Calculated properties

crystal & space group & system & theory & remark & result \\
\hline
gallium nitride & P6$_3$mc, hexagonal & Mn_Ga at the perfect basal screw dislocation, Burgers vector 1/3⟨11-20⟩, line along ⟨11-20⟩, core structure: shuffle set, in the middle of a six-membered ring, one defect per 12.7 Å of line & r²SCAN & this method missed its lab check in Si & binding energy to the dislocation (positive = attractive) at a Fermi level 0.16 eV above the VBM 0.80 eV; binding energy to the dislocation (positive = attractive) at a Fermi level 2.15 eV above the VBM 0.85 eV \\
surface reaction CH$_3$CH$_2$I_ads → CH$_2$CH$_2$I_ads + H_ads on Rh(111) with 9.9 × 10¹⁴ cm⁻² of preadsorbed F & - & periodic surface cell of 1.01 square nanometres & optB88-vdW//rev-vdW-DF2 & the same calculation in rev-vdW-DF2 missed its lab check on clean surfaces' barriers; the barrier may be too high, as the path starts above the reactants' lowest state & intrinsic activation energy of the surface step, from the adsorbed reactant 1.05 eV; reverse barrier referenced to the products adsorbed separately 0.45 eV; change in apparent activation energy relative to the clean surface, both measured from the gas phase 0.44 eV \\
reaction Ni(EtCp)* + H* → Ni* + EtCpH* on Al-terminated Ni2Al3(10-11) & - & EtCpH: 1-ethylcyclopentadiene & rev-vdW-DF2 & this method missed its lab check; the surface itself rearranges; the saddle is only one stage's, and another may be higher; DFT didn't follow the whole path & activation barrier from reactants adsorbed at infinite separation 2.65 eV \\
hafnia & Pca2$_1$, orthorhombic & polar orthorhombic structure, axes b < c < a & PBEsol & - & a-axis lattice constant 5.225 Å; cell parameter along the b axis 5.017 Å; lattice constant c 5.039 Å \\
alpha-quartz silica & P3$_2$21, trigonal & defect pair of interstitial F and Si-site Zr (F$_{\mathrm{i}}$–Zr$_{\mathrm{Si}}$), charge 0, spin 1/2, about C1 symmetry, nucleus: Si with 4 O at 1.60 to 1.62 Å, 4.58 Å from the atom with the most spin & r2SCAN on HSE06 geometries & - & atomic spin population (Voronoi partitioning) -0.001 electrons \\
ClF3 adsorbed on bare InP(110) & - & coverage 0.68 per nm², intact & RPBE-D3//r2SCAN+rVV10 & the same calculation in r2SCAN+rVV10 missed its lab check; at best metastable, as a reacted form is lower in r2SCAN+rVV10 & adsorption energy, negative when adsorption is favourable -1.16 eV \\
FeCl$_2$(10-14) slab & - & reaction FeI2* → Fe vacancy + FeI2(g) at a top Fe atom (originally bonded to 5 Cl), in-plane supercell area: 1.50 nm2 & HSE06-D3(BJ)//r2SCAN+rVV10 & not checked against measurements; includes a rearrangement of the surface; the vacancy's form may be peculiar to r2SCAN+rVV10 & etch product desorption energy 3.61 eV \\
indium gallium oxide (amorphous, 1 In per 2 Ga) & - & O atom (of a hydroxyl; neighbours Ga at 1.97 Å (which has 4 O), In at 2.21 Å (6 O), In at 2.42 Å (6 O); H at 0.995 Å; 1.0 Å from the defect) at interstitial H (charge +1; as a hydroxyl; nearest metals Ga at 2.3 Å, In at 2.6 Å, In at 2.6 Å, Ga at 2.7 Å and Ga at 2.7 Å) & HSE06 on r2SCAN geometries & such values missed their lab check; a learned potential made the glass & ¹⁷O C_Q -3.70 MHz; EFG asymmetry parameter η 0.61 \\
zinc-blende GaP & F-43m & Ta on Ga's site, net spin 1 μB at charge +1 and 2 μB at charge 0 & HISS & such values missed their lab check & E$_{em}$^vert (e⁻ capture, initial q = +1) 1.49 eV; optical ionization energy (vertical) for electron detrapping from charge 0 1.74 eV; E$_{em}$ for hole capture at q = 0 (vertical, if radiative) 0.80 eV; vertical hole photoionization energy of the defect in charge state +1 1.05 eV \\
monolayer CuSbP$_2$Se$_6$ in the CuInP$_2$S$_6$ structure & - & uniform polarization reversal at fixed lattice & PBEsol & not checked against measurements & polarisation switching barrier 26.14 meV per 10-atom cell \\
non-crystalline InGaZnO$_4$ formed by cooling at 3 kelvin per picosecond & - & O atom (neighbours Zn at 2.13 Å (which has 4 O), In at 2.16 Å (5 O), In at 2.16 Å (4 O), In at 2.28 Å (5 O); 2.83 Å from the defect) at an O vacancy (charge +2; the missing O was bonded to 3 In; nearest metals In at 2.2 Å, In at 2.3 Å, In at 2.4 Å, Zn at 2.8 Å and Ga at 3.4 Å) & r2SCAN with half a core hole & such values missed their lab check; a learned potential made the glass; includes a lasting rearrangement of the glass & defect-induced shift of the same atom's O K-edge onset -0.33 eV; O K-edge absorption centroid shift relative to the same atom without the defect -0.26 eV \\
gallium zinc oxide (amorphous, 1 Ga per 5 Zn) & - & Ga atom (bonded to 4 O at 1.82 to 1.93 Å), quenched sample no. 6, free of defects & r²SCAN & such values missed their lab check; a learned potential made the glass & C_Q(⁷¹Ga) 17.5 MHz; EFG asymmetry parameter η 0.59 \\
HfO$_2$ film on the Ge(001) substrate & - & Ge atom (bonded to 1 P at 2.40 Å and 3 Ge at 2.44 to 2.47 Å; bonded to the added P; 1.9 Å into the Ge from the interface) at a Ge dangling bond (backed by two Ge and one O) with P in place of the Ge (charge 0; 0.3 Å into the Ge from the interface) in a stack & HSE06 ΔSCF & atoms' shifts narrowly missed their lab check; one small model of the interface; includes a wider rearrangement of the stack & Ge 2p core-level shift (CLS) referenced to the same atom in the defect-free cell 0.06 eV \\
clean AlN(10-10) surface & - & ordered monolayer of the carboxylic acid C5H10O2 (R-COOH → RCOO* + H*, R = butyl, H* on a surface anion), 4.32 × 10¹⁴ molecules/cm², 2 per cell & optB88-vdW on rev-vdW-DF2 geometries & this kind of calculation missed its lab check; such changes were mostly too negative & vacuum level shift ΔE$_{vac}$ on coating, excluding band bending -0.81 eV \\
reaction Ru(EtCp)(dmpd)* → Ru(dmpd)* + (EtCp)* on Ru(10-15) precovered with 5.9 CO per nm² & - & 1.69 nm² cell, dmpd: 2,4-dimethylpentadienyl & r2SCAN+rVV10//rev-vdW-DF2 & the same calculation in rev-vdW-DF2 missed its lab check on clean surfaces' barriers; no saddle was found on the path; the clean surface's value is doubtful; it binds differently on the clean surface & difference in the proposed energy profile's maximum, precovered minus clean surface, with the gas phase as energy zero 0.54 eV \\
Ge–O bond cleavage in Ge(SiH$_3$)$_3$-OH (a cluster model of SiGe) by F⁻ in aqueous solution & - & 3 added explicit waters, c(etchant) = 1 mol/L, associative path instead of the lowest path located & PBE0-D3(BJ)/SMD//B3LYP-D4 & this method missed its lab check; rough, as a constrained structure stands in for a saddle & Gibbs free energy barrier at 25 °C (largest rise from the reactants or any preceding minimum) 83.5 kJ/mol \\
zircon (ZrSiO$_4$) & - & O-site S (SO) & r2SCAN with HSE06 band edges & the host's gap may be too narrow & ε(+2/0) − E$_v$ 1.70 eV; E$_c$ − ε(+2/0) 4.75 eV \\
bare (0001) surface of α-Al$_2$O$_3$ & - & Si atom (in Cl3Si; bonded to 3 Cl) of the adsorbed product of the step SiCl3* → SiCl2* + Cl* (earlier: Si2Cl6 dissociates at its bond to SiCl3; SiCl3 = trichlorosilyl), at a coverage of 0.73/nm² & HSE06 ΔSCF on r2SCAN+rVV10 geometries & its lab check passed, but had no case like this; the product may have lower forms & Si 2p3/2 binding energy (referenced to the vacuum level of the adsorbate-free surface, calibrated to one measured line) 107.36 eV \\
β-phase Si$_3$N$_4$ (0001) surface functionalized with NH$_2$ at 6.0 groups/nm² and NH at 6.0 groups/nm² & - & etch step (*N)2(*NH)Si(CF3) + HF(g) + H2O(g) → (*N)2SiF(CF3) + *NH2 + H2O(g) (HF breaking the Si-N back bond (to *NH), with H2O as the proton's relay), lateral cell size: 1.50 nm² & HSE06-D3(BJ)//r2SCAN+rVV10 & r2SCAN+rVV10 missed its lab check on barriers; a lower path may exist; a proton is already shared or passed in the adsorbed state; the path runs on past a lower adduct & E$_{act}$ (adsorbed reactants → TS) 2.36 eV; ΔE$_{overall}$ (maximum of later-state minus earlier-state energy, incl. desorption) 2.68 eV \\
the aqueous half-reaction [TiF2(OH)3(H2O)]⁻ + H⁺ + e⁻ ⇌ [TiF2(OH)2(H2O)2]⁻ & - & - & PBE0-D3(BJ)/SMD//B3LYP-D4 with no outer waters & the same calculation in ωB97M-V/SMD missed its lab check; the method's mean absolute error on like measurements is 0.38 V & standard electrode potential relative to the standard hydrogen electrode (SHE) -0.53 V \\
pristine Mo(110) & - & band of the wag of CH2 bonded to C and three Mo (mixed with the wag of CH2 bonded to C and two Mo; one mode per cell) at the reacting site after the step Et* → CH2=CH2* + H* (earlier: Et is adsorbed alone), slab model with a cell area of 1.1 nm² & r2SCAN+rVV10 & not checked against measurements; the product may have lower forms & infrared intensity I$_⊥$ (per cell, field perpendicular to the surface plane) 0.0 km/mol \\
reaction CCHCHCHC* → CHCHCHC* + C* on Al/Cu-terminated θ-CuAl$_2$(101) & - & - & rev-vdW-DF2 & this method missed its lab check; the surface itself rearranges & intrinsic activation energy of the surface step, from the adsorbed reactant 1.24 eV \\
anatase (titanium dioxide) & - & Ti-site Ni (NiTi), M$_{tot}$ = 2 μ_B at q = +2, M$_{tot}$ = 1 μ_B at q = +1 & DD-r2SCAN + one-dimensional multiphonon theory with HSE06 coupling & the same atoms are lower as another defect; the host also self-traps holes; from an extrapolated curve; such values missed their lab check badly, and real capture can be far faster & direct NMP hole capture cross section, 300 K, charge state +1 7.4e-17 cm² \\
hexagonal lanthana & P-3m1, trigonal & O-site N (NO), total magnetic moment 0 μB for q = +1 and 1 μB for q = 0, metastable configuration at q = 0 & DD-r2SCAN & one charge is never the lowest (negative U) & ε(+1/0) − E$_v$ 4.77 eV; donor ionization energy (+1/0) 1.26 eV \\
one Si atom on free-standing bicrystalline graphene with a 21.8° misorientation (pentagon-heptagon tilt boundary) & - & - & transition-state theory on HSE06-D3(BJ) on r2SCAN+rVV10 geometries & not checked against measurements; bonds of the sheet break open; a lower site may be missing; the atom probably desorbs more easily than it passes; rough, by a factor of ten or more; no tunnelling & common logarithm of the rate per second of passage over the barrier through the sheet, from where it lands, at 25 °C -61.1; common logarithm of the rate per second of passage over the barrier through the sheet, from where it lands, at 400 °C -20.4 \\
O interstitial near the amorphous HfO$_2$/amorphous InGaZnO$_4$ interface & - & 1.6 Å into the amorphous InGaZnO4 from interface 1, bonded to 1 In + 1 O + 1 Zn at charge 0, bonded to 1 Hf + 1 In + 1 Zn at charge -2, Fermi level at the VBM of amorphous InGaZnO4, against O2 molecules & HISS & one site in one model; not checked against measurements & formation energy of the defect with charge q = 0 0.66 eV; formation energy of the defect with charge q = -1 3.43 eV \\
amorphous La2Hf2O7 & - & reaction La-O + NH3 → La-NH2 + H-O of one molecule with one La-O bond, at one 2.57 Å bond picked as typical, with the attacked La bonded to 6 O, and the leaving O to 4 La at angles of 97°, 98° and 146° to the bond & r2SCAN+rVV10 & this method missed its lab check on reaction energies; a learned potential made the glass; other bonds change too; the search is unsure in glasses with a metal; the attacked bond doesn't fully break & ΔE$_r$ with respect to the isolated gas molecule and the empty glass host (exothermic if < 0) 0.81 eV \\
amorphous In-Zn oxide (In:Zn = 1:2) & - & O atom (bonded to 3 In; 3.74 Å from the defect) at interstitial H (charge -1; as H on metal; nearest metals Zn at 1.9 Å, In at 1.9 Å, Zn at 1.9 Å, Zn at 3.2 Å and Zn at 3.2 Å) & r²SCAN & not checked against measurements; a learned potential made the glass; usually not the lowest form at this charge; includes a lasting rearrangement of the glass; without the cell's charged background, about 0.2 eV higher per unit of positive charge; with the core hole its sign may differ & initial-state O 1s binding energy relative to the average for oxygen in the defect-free film -0.44 eV; O 1s BE shift (initial state only, same atom, defective minus pristine) -0.18 eV \\
paratellurite (tellurium dioxide) & - & interstitial Zn (Zn$_{\mathrm{i}}$) & HSE06 & a lower state may be missing; this method missed its lab check & lowest stable charge state q -2 e \\
amorphous In-Ga-Zn-O (In:Ga:Zn = 4:2:3) & - & O atom (neighbours Ga at 1.93 Å (which has 3 O), Zn at 2.06 Å (5 O), In at 2.11 Å (6 O), In at 2.30 Å (6 O); 3.07 Å from the defect) at an O vacancy (charge 0; the missing O was bonded to 1 In, 1 Ga and 1 Zn; nearest metals Ga at 1.7 Å, Zn at 1.9 Å, In at 2.4 Å, Zn at 3.0 Å and Zn at 3.5 Å), broadening = 1 eV, energy calibrated to expt. ZnO peak & r2SCAN with a full core hole & not checked against measurements; a learned potential made the glass & X-ray absorption cross-section σ at O K-edge peak 1 of 2 1.03 Mb; O K-edge absorption cross section at the 2nd of 2 peaks 0.92 Mb \\
reaction 2 AlH3(N(CH3)3)(g) + WO2Cl2(g) → W(s) + 2 AlCl(g) + 4/3 N(CH3)3(g) + 2 CO(g) + 6 H2(g) + 1/3 N2(g) & - & - & optB88-vdW//rev-vdW-DF2 & this method missed its lab check, putting depositions too far uphill & reaction energy (electronic) 6.04 eV; reaction free energy at 200 °C with each gas at 1 bar -0.36 eV; reaction free energy at 300 °C with each gas at 1 bar -1.51 eV; reaction free energy at 400 °C with each gas at 1 bar -2.66 eV \\
the aqueous oxidation of the Si-Si bond of SiH(SiH3)(OH)-SiH3 (a cluster model of silicon) by H2O2 with HF & - & 3 further explicit waters, etchant at 1 mol/L, its parts already together, one-step oxidation & r2SCAN-D4/SMD//B3LYP-D4 & this method missed its lab check & Gibbs free energy barrier at 25 °C (largest rise from the reactants or any preceding minimum) 59.9 kJ/mol; log10 of the reaction rate per bond in 1/s from the Eyring equation at 25 °C with the preassociated etchant complex at 1 M 2.3 \\